Relaxed structures from a DFT study of these cases:
- an O vacancy with added H near the interface of Al2O3 on 4H-SiC(0001)
- an O vacancy near the interface of Al2O3 on 4H-SiC(0001)

They can include metastable forms and reference structures, such as a clean host or a free molecule. Learned potentials proposed many of the starting structures, and made any amorphous part.

A periodic cell (Al50C75H5O80Si75, charge +1), relaxed in r2SCAN:
285
Lattice="11.0974 0 0 -0.4268 11.0892 0 0.2194 0.2714 24.2736" pbc="T T T"
C 8.164 0.793 0.117
C 10.313 3.078 0.225
C 7.299 3.742 0.208
C 4.267 4.434 0.17
C 6.469 6.652 0.222
C 0.429 8.206 0.201
C 5.571 9.624 0.176
C 0.049 0.09 0.285
C 5.16 1.514 0.308
C 3.418 7.508 0.276
C 8.667 8.912 0.258
C 2.577 10.473 0.285
C 2.199 2.333 0.373
C 1.281 5.234 0.382
C 9.448 5.976 0.423
Si 6.47 0.263 0.799
Si 8.592 2.518 0.789
Si 5.593 3.267 0.838
Si 4.726 6.184 0.764
Si 6.879 8.397 0.786
Si 8.99 10.681 0.848
Si 0.445 1.838 0.884
Si 7.717 5.445 0.898
Si 1.692 7.014 0.867
Si 3.91 9.203 0.9
Si 0.861 9.896 0.881
Si 3.478 1.071 0.98
Si 2.625 4.052 1.002
Si 9.904 7.697 0.983
Si 10.693 4.739 1.056
C 6.456 0.298 2.719
C 8.587 2.522 2.721
C 5.589 3.269 2.745
C 4.722 6.224 2.703
C 6.894 8.439 2.707
C 9.014 10.669 2.748
C 3.46 1.06 2.824
C 0.48 1.804 2.778
C 2.606 4.024 2.848
C 7.719 5.47 2.783
C 1.738 6.969 2.773
C 9.871 7.707 2.836
C 3.877 9.204 2.773
C 0.902 9.927 2.773
C 10.705 4.741 2.884
Si 1.745 0.559 3.418
Si 9.857 1.305 3.389
Si 6.88 2.031 3.359
Si 3.901 2.789 3.436
Si 8.983 4.235 3.429
Si 6.005 4.995 3.384
Si 3.034 5.76 3.412
Si 8.149 7.203 3.397
Si 5.172 7.948 3.352
Si 2.173 8.693 3.408
Si 10.289 9.443 3.414
Si 7.306 10.165 3.367
Si 4.331 10.912 3.408
Si 0.898 3.512 3.461
Si 0.048 6.479 3.458
C 1.751 0.559 5.311
C 9.859 1.307 5.291
C 6.872 2.038 5.269
C 3.892 2.78 5.322
C 0.901 3.514 5.337
C 8.995 4.25 5.316
C 6.008 4.999 5.286
C 3.031 5.748 5.305
C 0.045 6.476 5.333
C 8.15 7.212 5.289
C 5.164 7.953 5.265
C 2.174 8.691 5.301
C 10.29 9.443 5.304
C 7.301 10.169 5.269
C 4.316 10.911 5.296
Si 6.451 0.315 5.9
Si 3.462 1.05 5.935
Si 0.468 1.787 5.936
Si 8.57 2.529 5.922
Si 5.603 3.272 5.923
Si 2.61 4.019 5.937
Si 10.708 4.747 5.943
Si 7.717 5.491 5.918
Si 4.738 6.234 5.916
Si 1.751 6.97 5.941
Si 9.857 7.714 5.921
Si 6.871 8.445 5.895
Si 3.881 9.185 5.914
Si 0.901 9.924 5.936
Si 9.004 10.67 5.911
C 6.445 0.314 7.785
C 3.461 1.052 7.828
C 0.471 1.786 7.819
C 8.567 2.534 7.814
C 5.607 3.276 7.819
C 2.609 4.018 7.822
C 10.707 4.748 7.829
C 7.724 5.501 7.806
C 4.736 6.234 7.809
C 1.745 6.962 7.827
C 9.857 7.717 7.804
C 6.869 8.447 7.78
C 3.872 9.187 7.812
C 0.905 9.916 7.828
C 9.004 10.673 7.801
Si 8.138 0.805 8.428
Si 5.178 1.543 8.444
Si 2.183 2.293 8.445
Si 10.278 3.014 8.437
Si 4.321 4.504 8.443
Si 9.428 5.999 8.442
Si 6.443 6.728 8.428
Si 3.449 7.459 8.445
Si 8.572 8.947 8.414
Si 5.589 9.678 8.399
Si 10.721 11.144 8.44
Si 7.309 3.79 8.457
Si 1.32 5.236 8.461
Si 0.464 8.191 8.455
Si 2.601 10.427 8.483
C 8.134 0.807 10.324
C 5.186 1.554 10.336
C 2.185 2.306 10.333
C 10.268 3.005 10.325
C 4.328 4.496 10.345
C 9.434 6.019 10.322
C 6.439 6.735 10.327
C 3.429 7.449 10.343
C 8.563 8.957 10.307
C 5.578 9.659 10.272
C 10.728 11.128 10.333
C 7.326 3.822 10.385
C 1.311 5.222 10.371
C 0.459 8.177 10.357
C 2.6 10.439 10.427
Si 0.481 1.783 10.896
Si 8.56 2.526 10.911
Si 5.633 3.278 10.93
Si 10.671 4.745 10.943
Si 4.735 6.234 10.941
Si 6.859 8.451 10.873
Si 3.88 9.165 10.931
Si 9 10.682 10.899
Si 6.43 0.288 10.988
Si 3.476 1.119 11.02
Si 2.614 4.019 10.954
Si 7.752 5.584 11.021
Si 1.729 6.934 10.971
Si 9.835 7.733 10.957
Si 0.89 9.883 10.996
H 0.497 1.733 12.376
H 4.731 6.225 12.434
O 10.523 4.714 12.533
O 9.046 10.739 12.545
O 3.538 1.425 12.608
O 8.473 2.447 12.588
O 5.684 3.221 12.608
O 2.782 4.081 12.632
O 7.834 5.897 12.634
O 1.777 6.88 12.639
O 9.645 7.933 12.617
O 6.799 8.541 12.592
O 4.092 9.152 12.563
O 0.792 9.624 12.645
Al 5.621 9.915 12.966
Al 4.064 2.873 13.521
Al 8.068 7.478 13.545
Al 9.606 1.06 13.715
Al 9.47 4.078 13.749
Al 10.117 9.431 13.707
Al 6.943 2.499 13.809
Al 1.764 8.345 13.79
Al 2.556 5.359 13.952
O 10.394 2.602 14.179
O 10.508 11.105 14.403
O 7.961 1.036 14.565
O 5.276 1.972 14.637
O 7.819 3.837 14.601
O 8.56 8.999 14.614
O 2.538 9.856 14.573
O 3.951 4.35 14.745
O 2.799 7.001 14.765
O 0.254 8.534 14.821
Al 1.153 11.044 14.821
O 5.523 9.972 14.93
O 2.094 1.643 14.982
O 1.275 4.513 15.004
Al 0.766 2.763 15.131
O 9.798 5.268 15.082
O 7.616 6.861 15.23
H 5.918 9.115 15.186
Al 7.981 5.186 15.752
Al 7.25 0.187 15.872
Al 3.713 9.498 15.879
Al 0.165 5.48 16.021
Al 4.702 1.456 16.197
Al 8.178 8.388 16.255
Al 4.456 4.399 16.43
Al 2.838 7.106 16.521
O 0.614 10.602 16.574
O 10.968 2.345 16.668
O 6.248 4.377 16.749
O 0.997 6.844 16.737
O 4.579 7.978 16.707
Al 0.359 8.572 16.66
O 3.572 11.039 16.768
O 6.376 1.371 16.885
O 2.333 8.814 16.888
O 7.399 10.037 16.942
O 4.055 2.787 17.162
O 9.694 8.433 17.181
O 8.887 5.068 17.339
O 3.279 5.516 17.304
Al 0.279 0.873 17.535
Al 6.845 2.95 17.709
O 0.346 4.662 17.654
O 7.287 7.445 17.703
Al 10.039 3.542 17.772
Al 2.002 10.432 17.764
O 8.527 2.585 18.047
Al 5.612 7.764 18.175
O 1.927 1.066 18.272
Al 1.862 5.183 18.433
Al 8.642 6.484 18.384
Al 3.278 2.143 18.619
O 0.576 9.045 18.614
O 9.701 11.209 18.553
Al 7.112 10.284 18.733
O 5.534 9.455 18.87
Al 9.913 9.071 19.028
O 2.352 3.557 19.221
O 10.601 2.633 19.273
O 2.723 10 19.278
O 4.613 1.172 19.441
Al 9.16 1.44 19.4
O 6.155 3.455 19.355
O 9.827 7.229 19.442
O 7.375 0.797 19.543
O 5.342 6.46 19.494
O 8.187 9.276 19.631
O 1.698 6.449 19.693
Al 4.317 10.45 19.68
O 8.115 5.516 19.775
Al 1.792 8.436 19.816
Al 6.457 5.119 19.949
Al 0.979 2.867 20.146
Al 5.902 2.046 20.463
O 3.39 8.158 20.594
Al 9.431 6.284 20.945
O 10.205 9.691 20.942
O 1.515 1.366 21.003
Al 4.418 6.904 21.058
O 9.611 1.14 21.199
O 0.663 4.211 21.2
Al 1.505 5.832 21.445
Al 8.515 9.18 21.433
O 4.515 10.339 21.435
Al 11.156 0.256 21.483
O 1.371 9.118 21.5
O 4.403 2.553 21.58
O 3.419 5.479 21.595
O 11.026 6.858 21.745
O 8.282 7.393 21.733
O 7.197 2.337 21.782
O 6.428 5.144 21.781
O 5.729 7.883 21.843
O 9.241 4.694 22.018
O 7.263 10.36 21.963
Al 2.961 1.442 22.128
Al 3.023 9.343 22.05
Al 8.255 0.942 22.384
Al 7.648 3.956 22.519
Al 0.006 8.533 22.528
Al 5.75 9.599 22.491
Al 3.931 4.071 22.614
Al 6.872 6.784 22.573
Al 10.835 4.221 22.752
O 2.755 10.966 23.03
O 0.414 0.384 23.131
O 3.514 8.04 23.117
O 9.373 9.171 23.115
O 2.593 2.826 23.167
O 1.23 5.265 23.227
H 5.352 1.776 23.488
H 9.72 6.298 23.61

A periodic cell (Al50C75H5O80Si75, charge +1), relaxed in r2SCAN:
285
Lattice="11.0974 0 0 -0.4268 11.0892 0 0.2194 0.2714 24.2736" pbc="T T T"
C 8.157 0.789 0.113
C 10.307 3.072 0.223
C 7.292 3.737 0.208
C 4.258 4.43 0.171
C 6.461 6.647 0.221
C 0.422 8.203 0.197
C 5.565 9.62 0.174
C 0.041 0.087 0.282
C 5.151 1.51 0.307
C 3.409 7.504 0.271
C 8.659 8.908 0.257
C 2.568 10.469 0.282
C 2.192 2.329 0.371
C 1.273 5.229 0.38
C 9.439 5.972 0.423
Si 6.462 0.259 0.796
Si 8.585 2.513 0.787
Si 5.584 3.262 0.837
Si 4.717 6.18 0.761
Si 6.87 8.392 0.785
Si 8.981 10.677 0.847
Si 0.438 1.833 0.883
Si 7.708 5.441 0.898
Si 1.683 7.01 0.863
Si 3.902 9.199 0.896
Si 0.852 9.892 0.879
Si 3.469 1.066 0.979
Si 2.616 4.047 1.002
Si 9.896 7.693 0.979
Si 10.683 4.734 1.052
C 6.444 0.292 2.718
C 8.575 2.516 2.721
C 5.576 3.263 2.745
C 4.71 6.219 2.702
C 6.882 8.433 2.707
C 9.001 10.664 2.748
C 3.447 1.054 2.824
C 0.467 1.798 2.779
C 2.593 4.017 2.848
C 7.706 5.464 2.784
C 1.724 6.963 2.771
C 9.858 7.702 2.835
C 3.864 9.199 2.77
C 0.889 9.922 2.772
C 10.692 4.735 2.882
Si 1.731 0.553 3.42
Si 9.844 1.298 3.39
Si 6.867 2.025 3.359
Si 3.888 2.783 3.436
Si 8.97 4.229 3.429
Si 5.991 4.99 3.383
Si 3.02 5.755 3.41
Si 8.136 7.198 3.397
Si 5.159 7.943 3.35
Si 2.159 8.687 3.405
Si 10.275 9.437 3.414
Si 7.292 10.159 3.367
Si 4.318 10.906 3.407
Si 0.884 3.506 3.46
Si 0.034 6.473 3.456
C 1.733 0.553 5.315
C 9.841 1.299 5.294
C 6.855 2.03 5.27
C 3.874 2.773 5.323
C 0.88 3.506 5.337
C 8.976 4.242 5.318
C 5.99 4.992 5.286
C 3.014 5.74 5.304
C 0.027 6.467 5.335
C 8.132 7.205 5.291
C 5.147 7.948 5.263
C 2.157 8.685 5.3
C 10.273 9.436 5.306
C 7.284 10.162 5.27
C 4.298 10.905 5.297
Si 6.433 0.307 5.902
Si 3.444 1.043 5.937
Si 0.448 1.78 5.94
Si 8.551 2.52 5.924
Si 5.585 3.265 5.923
Si 2.59 4.01 5.933
Si 10.688 4.738 5.945
Si 7.697 5.484 5.918
Si 4.72 6.23 5.913
Si 1.733 6.962 5.939
Si 9.838 7.707 5.923
Si 6.853 8.439 5.897
Si 3.864 9.179 5.914
Si 0.885 9.916 5.937
Si 8.986 10.662 5.914
C 6.422 0.305 7.787
C 3.44 1.046 7.833
C 0.446 1.777 7.829
C 8.543 2.523 7.819
C 5.585 3.269 7.821
C 2.582 4.008 7.816
C 10.682 4.737 7.835
C 7.701 5.494 7.809
C 4.715 6.231 7.804
C 1.724 6.953 7.824
C 9.834 7.709 7.806
C 6.848 8.44 7.784
C 3.852 9.181 7.812
C 0.886 9.906 7.832
C 8.982 10.662 7.806
Si 8.113 0.792 8.435
Si 5.158 1.533 8.45
Si 2.159 2.284 8.447
Si 10.247 3.003 8.449
Si 4.291 4.503 8.425
Si 9.404 5.992 8.443
Si 6.42 6.722 8.433
Si 3.427 7.454 8.444
Si 8.549 8.937 8.422
Si 5.568 9.671 8.408
Si 10.699 11.13 8.443
Si 7.289 3.782 8.457
Si 1.296 5.229 8.456
Si 0.443 8.178 8.454
Si 2.584 10.418 8.487
C 8.103 0.785 10.331
C 5.165 1.549 10.346
C 2.155 2.296 10.342
C 4.282 4.503 10.314
C 9.407 6.01 10.324
C 6.414 6.73 10.336
C 3.405 7.446 10.34
C 8.538 8.944 10.319
C 5.555 9.652 10.278
C 10.706 11.109 10.339
C 10.224 2.99 10.353
C 7.297 3.814 10.392
C 1.281 5.214 10.366
C 0.439 8.16 10.354
C 2.585 10.431 10.433
Si 0.449 1.765 10.889
Si 8.505 2.497 10.931
Si 5.58 3.296 10.88
Si 2.58 4.016 10.946
Si 10.644 4.741 10.938
Si 4.706 6.23 10.934
Si 6.829 8.451 10.899
Si 3.869 9.157 10.944
Si 8.974 10.668 10.905
Si 6.401 0.263 11.037
Si 3.457 1.112 11.026
Si 7.728 5.581 11.029
Si 1.711 6.923 10.975
Si 9.816 7.724 10.962
Si 0.879 9.861 10.993
H 0.444 1.698 12.375
H 4.691 6.203 12.426
O 10.519 4.736 12.531
O 3.53 1.43 12.614
O 8.348 2.36 12.629
O 5.583 3.361 12.556
O 2.742 4.086 12.626
O 7.823 5.886 12.646
O 1.787 6.858 12.645
O 9.64 7.921 12.623
O 6.78 8.537 12.613
O 4.073 9.115 12.574
O 0.805 9.571 12.632
O 9.029 10.745 12.555
Al 5.575 9.885 13.103
Al 3.991 2.906 13.517
Al 9.76 1.052 13.649
Al 8.052 7.495 13.559
Al 6.83 2.758 13.691
Al 10.173 9.391 13.731
Al 9.522 4.155 13.796
Al 1.816 8.359 13.795
Al 2.556 5.409 13.928
O 10.413 2.635 14.16
O 10.63 11.105 14.33
O 5.338 2.09 14.59
O 7.863 3.85 14.615
O 8.598 9.003 14.624
O 2.579 9.883 14.558
O 3.945 4.383 14.729
O 2.829 7.027 14.761
O 0.295 8.504 14.835
Al 1.245 11.084 14.824
O 8.337 0.994 14.919
O 5.467 10.176 14.915
O 2.151 1.709 14.957
O 1.283 4.548 14.99
Al 0.798 2.801 15.129
O 9.824 5.3 15.126
O 7.632 6.854 15.233
H 8.637 1.676 15.549
Al 7.968 5.202 15.805
Al 3.864 9.541 15.815
Al 6.725 11.082 15.845
Al 0.207 5.518 16.039
Al 4.768 1.465 16.132
Al 8.164 8.381 16.256
Al 4.481 4.418 16.409
Al 2.904 7.151 16.521
O 10.976 2.341 16.64
O 0.651 10.634 16.555
O 6.29 4.374 16.721
O 4.607 7.968 16.728
Al 0.4 8.577 16.675
O 3.596 11.081 16.739
O 6.425 1.347 16.819
O 1.065 6.851 16.779
O 2.388 8.857 16.849
O 7.402 9.975 16.983
O 4.124 2.792 17.13
O 9.709 8.41 17.174
O 3.319 5.527 17.292
O 8.908 5.058 17.362
Al 0.315 0.88 17.538
O 0.377 4.66 17.644
Al 6.854 2.916 17.694
O 7.302 7.406 17.714
Al 2.08 10.465 17.704
Al 10.061 3.553 17.766
O 8.554 2.565 17.986
O 1.965 1.095 18.247
Al 5.633 7.762 18.178
Al 1.893 5.214 18.413
Al 8.665 6.481 18.398
O 9.739 11.207 18.549
Al 3.323 2.16 18.585
O 0.587 9.027 18.594
Al 7.122 10.273 18.745
O 5.546 9.449 18.896
Al 9.929 9.056 19.015
O 2.385 3.569 19.198
O 10.62 2.633 19.252
O 6.179 3.452 19.339
O 2.724 10.024 19.257
O 4.639 1.175 19.431
Al 9.181 1.431 19.377
O 7.402 0.804 19.518
O 5.354 6.454 19.5
O 9.845 7.223 19.455
O 8.209 9.271 19.633
O 1.718 6.458 19.695
Al 4.32 10.446 19.684
O 8.133 5.508 19.785
Al 1.81 8.452 19.796
Al 6.472 5.117 19.947
Al 1.009 2.872 20.119
Al 5.905 2.055 20.463
O 3.414 8.183 20.574
O 1.521 1.369 20.993
Al 9.439 6.278 20.956
Al 4.42 6.91 21.047
O 10.218 9.688 20.953
O 9.617 1.143 21.184
O 0.676 4.205 21.187
Al 1.507 5.834 21.439
Al 8.524 9.176 21.433
O 4.516 10.354 21.442
Al 11.161 0.261 21.476
O 1.383 9.109 21.488
O 4.403 2.56 21.574
O 3.422 5.488 21.596
O 8.285 7.388 21.737
O 7.199 2.335 21.778
O 6.435 5.138 21.78
O 11.031 6.854 21.753
O 5.729 7.885 21.844
O 9.251 4.684 22.022
Al 3.027 9.345 22.048
O 7.266 10.36 21.953
Al 2.963 1.442 22.121
Al 8.261 0.941 22.374
Al 7.653 3.953 22.52
Al 0.008 8.538 22.516
Al 5.754 9.602 22.488
Al 3.925 4.075 22.612
Al 6.87 6.781 22.572
Al 10.847 4.203 22.743
O 2.746 10.964 23.029
O 0.405 0.39 23.128
O 3.507 8.036 23.111
O 9.369 9.171 23.117
O 2.593 2.82 23.166
O 1.233 5.251 23.223
H 5.342 1.771 23.487
H 9.712 6.291 23.61

A periodic cell (Al50C75H5O80Si75, charge +3), relaxed in HSE06:
285
Lattice="11.0974 0 0 -0.4268 11.0892 0 0.2194 0.2714 24.2736" pbc="T T T"
C 8.173 0.791 0.13
C 10.32 3.075 0.229
C 7.31 3.739 0.218
C 4.279 4.431 0.181
C 6.481 6.65 0.23
C 0.439 8.2 0.215
C 8.681 8.907 0.247
C 5.583 9.621 0.186
C 0.055 0.085 0.29
C 5.172 1.511 0.322
C 3.425 7.507 0.275
C 2.585 10.472 0.282
C 2.212 2.33 0.376
C 1.287 5.225 0.366
C 9.46 5.97 0.429
Si 6.482 0.259 0.804
Si 8.604 2.515 0.791
Si 5.606 3.264 0.843
Si 4.737 6.183 0.764
Si 6.894 8.395 0.784
Si 0.458 1.835 0.881
Si 7.73 5.442 0.897
Si 1.704 7.004 0.865
Si 3.919 9.202 0.901
Si 0.874 9.894 0.885
Si 9 10.675 0.851
Si 3.489 1.066 0.987
Si 2.635 4.048 1.001
Si 9.914 7.692 0.985
Si 10.707 4.732 1.055
C 6.476 0.293 2.728
C 8.608 2.517 2.728
C 4.742 6.219 2.706
C 6.916 8.434 2.711
C 3.481 1.053 2.835
C 0.501 1.798 2.78
C 5.61 3.264 2.755
C 7.74 5.465 2.786
C 1.759 6.959 2.775
C 9.892 7.7 2.841
C 3.897 9.199 2.78
C 0.924 9.92 2.778
C 9.033 10.662 2.755
C 2.626 4.02 2.852
C 10.729 4.735 2.887
Si 5.195 7.941 3.341
Si 1.764 0.552 3.411
Si 9.882 1.299 3.381
Si 6.902 2.025 3.352
Si 3.921 2.785 3.428
Si 9.008 4.232 3.418
Si 6.027 4.993 3.374
Si 3.056 5.753 3.409
Si 8.172 7.197 3.388
Si 2.194 8.683 3.399
Si 10.312 9.434 3.403
Si 7.327 10.158 3.36
Si 4.354 10.906 3.403
Si 0.921 3.505 3.456
Si 0.073 6.471 3.452
C 1.777 0.549 5.31
C 9.894 1.299 5.29
C 6.904 2.031 5.274
C 3.92 2.774 5.321
C 0.932 3.504 5.34
C 9.03 4.248 5.308
C 6.039 4.997 5.283
C 3.061 5.736 5.311
C 0.08 6.466 5.335
C 8.183 7.204 5.285
C 5.196 7.943 5.26
C 2.204 8.679 5.3
C 10.324 9.43 5.296
C 7.332 10.162 5.275
C 4.347 10.903 5.305
Si 6.484 0.308 5.878
Si 3.485 1.044 5.908
Si 0.503 1.78 5.93
Si 8.61 2.53 5.893
Si 5.633 3.275 5.894
Si 2.639 4.008 5.931
Si 10.743 4.739 5.932
Si 7.752 5.483 5.897
Si 4.767 6.227 5.905
Si 1.785 6.958 5.936
Si 9.892 7.703 5.904
Si 6.905 8.431 5.87
Si 3.912 9.169 5.888
Si 0.932 9.911 5.918
Si 9.046 10.658 5.882
C 6.487 0.309 7.82
C 3.488 1.041 7.813
C 0.516 1.776 7.832
C 8.618 2.542 7.79
C 5.644 3.284 7.8
C 2.647 4.001 7.833
C 10.751 4.74 7.828
C 7.769 5.489 7.791
C 4.772 6.227 7.81
C 1.789 6.949 7.835
C 9.898 7.706 7.793
C 6.915 8.426 7.766
C 3.909 9.169 7.799
C 0.944 9.9 7.819
C 9.061 10.653 7.778
Si 8.242 0.815 8.34
Si 5.624 9.625 8.335
Si 5.181 1.577 8.36
Si 10.327 3.013 8.432
Si 7.352 3.787 8.431
Si 4.353 4.504 8.431
Si 9.473 5.989 8.427
Si 6.487 6.702 8.406
Si 3.489 7.448 8.448
Si 0.503 8.174 8.443
Si 8.621 8.929 8.39
Si 2.638 10.405 8.444
Si -0.326 11.131 8.43
Si 2.223 2.279 8.454
Si 1.362 5.224 8.459
Si 6.506 0.307 10.348
C 8.222 0.813 10.251
C 5.217 1.567 10.293
C 10.314 2.992 10.326
C 4.368 4.49 10.341
C 9.485 6.008 10.308
C 6.491 6.717 10.301
C 0.503 8.157 10.348
C 8.609 8.942 10.29
C 5.639 9.651 10.259
C -0.325 11.109 10.33
C 2.254 2.268 10.389
C 7.365 3.815 10.36
C 1.366 5.203 10.377
C 3.491 7.463 10.373
C 2.648 10.41 10.378
Si 6.919 8.43 10.827
Si 0.513 1.759 10.914
Si 8.597 2.533 10.895
Si 5.68 3.294 10.91
Si 10.718 4.736 10.94
Si 4.793 6.227 10.93
Si 3.946 9.193 10.925
Si 9.046 10.656 10.877
Si 3.538 1.036 10.961
Si 2.664 4.003 10.96
Si 7.813 5.568 11.003
Si 1.773 6.924 10.973
Si 9.88 7.718 10.954
Si 0.932 9.855 10.976
H 0.518 1.707 12.391
H 4.811 6.217 12.424
O 8.415 2.39 12.543
O 10.568 4.71 12.524
O 6.849 8.369 12.543
O 4.184 9.359 12.549
O 9.001 10.737 12.51
O 3.8 1.079 12.64
O 5.676 3.19 12.588
O 7.93 5.816 12.625
O 1.787 6.859 12.642
O 9.674 7.93 12.61
O 0.891 9.621 12.619
O 2.832 4.024 12.651
H 5.975 8.632 12.886
Al 4.116 3.037 13.591
Al 8.131 7.378 13.594
Al 3.878 10.718 13.596
Al 9.493 1.089 13.694
Al 9.465 4.166 13.747
Al 10.011 9.462 13.718
Al 6.949 2.534 13.836
Al 1.692 8.329 13.806
Al 2.509 5.395 13.985
O 10.313 2.625 14.138
O 10.367 11.121 14.395
O 7.822 1.02 14.491
O 7.82 3.863 14.589
O 8.539 8.918 14.592
O 2.56 9.998 14.566
O 5.187 2.069 14.665
O 3.95 4.462 14.763
O 2.732 7.062 14.769
O 0.263 8.735 14.835
O 1.977 1.608 14.855
Al 0.956 11.027 14.923
O 1.24 4.519 14.992
O 5.039 10.498 15.034
Al 0.691 2.766 15.091
O 9.788 5.327 15.067
O 7.567 6.816 15.229
Al 7.94 5.177 15.797
Al 6.598 11.207 15.753
Al 0.134 5.484 16.055
Al 3.775 9.596 16.105
Al 8.063 8.396 16.248
Al 4.707 1.446 16.258
Al 4.444 4.434 16.471
Al 2.776 7.171 16.538
O 10.919 2.396 16.635
O 0.501 10.694 16.645
O 0.927 6.904 16.683
Al 0.281 8.615 16.701
O 6.25 4.375 16.755
O 4.484 8.014 16.816
O 2.251 8.901 16.839
O 6.375 1.401 16.877
O 7.27 10.027 16.858
O 3.42 11.147 16.937
O 4.023 2.814 17.158
O 9.612 8.45 17.172
O 8.919 5.11 17.333
O 3.232 5.553 17.294
Al 0.189 0.997 17.652
Al 6.835 2.946 17.749
O 0.358 4.685 17.679
O 7.232 7.442 17.695
Al 10.034 3.576 17.79
Al 1.876 10.47 17.846
O 8.522 2.657 18.127
Al 5.581 7.787 18.23
O 1.844 1.109 18.367
Al 8.628 6.537 18.379
Al 1.879 5.165 18.474
O 9.594 11.2 18.543
Al 3.265 2.131 18.618
O 0.532 9.074 18.614
Al 7.079 10.322 18.679
O 5.495 9.497 18.866
Al 9.85 9.127 19.034
O 10.672 2.531 19.194
O 2.37 3.559 19.244
O 2.674 9.99 19.309
Al 9.114 1.443 19.425
O 6.129 3.478 19.372
O 9.801 7.278 19.449
O 7.34 0.825 19.527
O 4.586 1.186 19.467
O 5.321 6.475 19.526
O 8.12 9.296 19.615
O 1.678 6.451 19.7
Al 4.272 10.463 19.697
O 8.105 5.545 19.759
Al 1.745 8.437 19.85
Al 6.452 5.142 19.965
Al 0.999 2.837 20.151
Al 5.882 2.065 20.48
O 3.346 8.152 20.623
Al 9.413 6.308 20.941
O 10.161 9.731 20.918
O 1.511 1.364 21.053
Al 4.392 6.913 21.092
O 9.602 1.178 21.208
O 0.639 4.191 21.189
Al 1.489 5.817 21.447
Al 8.489 9.195 21.42
O 4.485 10.335 21.449
Al 11.137 0.265 21.508
O 1.332 9.13 21.524
O 4.401 2.553 21.607
O 3.402 5.478 21.614
O 11.015 6.854 21.746
O 8.265 7.412 21.729
O 7.189 2.346 21.79
O 6.429 5.154 21.791
O 5.712 7.888 21.861
O 9.229 4.708 22.015
O 7.251 10.376 21.973
Al 2.997 9.338 22.066
Al 2.969 1.442 22.151
Al 8.244 0.954 22.394
Al 7.644 3.965 22.524
Al 5.736 9.607 22.494
Al 3.933 4.071 22.625
Al 6.868 6.793 22.577
Al -0.009 8.516 22.556
Al 10.817 4.225 22.747
O 3.515 8.047 23.136
O 9.37 9.157 23.12
O 2.75 10.964 23.06
O 0.386 0.355 23.152
O 2.606 2.821 23.195
O 1.218 5.259 23.23
H 5.364 1.778 23.502
H 9.732 6.29 23.615
